DFT results

crystal & system & method & remark & result \\
\hline
wurtzite-structure AlN containing 4.17 at.% zinc and 4.17 at.% tin relative to total cations & stress-free, one quasi-random Al44Zn2Sn2N48 cell, lowest unconstrained path found for polarization reversal in 48 formula units & HSE06 on r2SCAN+rVV10 geometries & not checked against measurements & switching barrier 87.2 meV per formula unit \\
Pca2_1 Hf0.5Zr0.5O2:Mg with 3.12% Mg on the cation sublattice and 1.56% compensating plus 1.56% uncompensated V_O on the O sublattice & stress-free, one quasi-random Zr16Hf15MgO62 cell, uniform polarization reversal through the tetragonal structure & r2SCAN & not checked against measurements & switching barrier 51.4 meV per formula unit; energy of the reversed state relative to the start, with the dopants left in place 13.8 meV per formula unit; spontaneous polarization (half the charge switched along c) 48.3 μC/cm² \\
O-deficient orthorhombic Pca2_1 ZrO2 with uncompensated vacancies on 1.56% of the O sites & (111) film at -2% biaxial strain, Zr32O63 cell, uniform polarization reversal with oxygen crossing the cation planes, through Pbcm & HSE06 on r2SCAN+rVV10 geometries & not checked against measurements & switching barrier 137.9 meV per formula unit \\
wurtzite-structure GaN containing 37.5 at.% magnesium and 12.5 at.% tungsten relative to total cations & stress-free, one quasi-random Ga24Mg18W6N48 cell, uniform polarization reversal through the layered hexagonal structure & r2SCAN & not checked against measurements; an electronic state is unsure & switching barrier 130.8 meV per formula unit; energy of the reversed state relative to the start, with the dopants left in place 17.0 meV per formula unit; spontaneous polarization (half the charge switched along c) 116.5 μC/cm² \\
Pca2₁ Hf0.5Zr0.5O2 with Mg on 6.25% and Ta on 12.5% of the cation sites & stress-free, one quasi-random Hf13Zr13Ta4Mg2O64 cell, uniform polarization reversal with the polar and spacer layers swapping roles & r2SCAN+rVV10 & not checked against measurements; another path to the same state is lower & switching barrier 67.8 meV per formula unit \\
polar orthorhombic (Pca21) Hf0.25Zr0.75O2 with Sc on 12.5% of the cation sites and compensating vacancies on 3.12% of the O sites & stress-free, one quasi-random Zr21Hf7Sc4O62 cell, uniform polarization reversal with the polar and spacer layers swapping roles & r2SCAN+rVV10 & not checked against measurements & switching barrier 31.9 meV per formula unit; energy of the reversed state relative to the start, with the dopants left in place 26.6 meV per formula unit; spontaneous polarization (half the charge switched along c) 39.7 μC/cm² \\
wurtzite-structure ZnS with 25% of its cation sites occupied by Ca & stress-free, one quasi-random Zn36Ca12S48 cell, lowest unconstrained path found for polarization reversal in 48 formula units & LDA & not checked against measurements & switching barrier 61.0 meV per formula unit \\
ZrO2:(Y,Cl) in the polar Pca2₁ phase, 3.12% cation-site Y and 1.56% anion-site Cl & stress-free, one quasi-random Zr31YO63Cl cell, uniform polarization reversal through the tetragonal structure & PBEsol & not checked against measurements & switching barrier 47.5 meV per formula unit; energy of the reversed state relative to the start, with the dopants left in place 5.4 meV per formula unit; spontaneous polarization (half the charge switched along c) 53.2 μC/cm² \\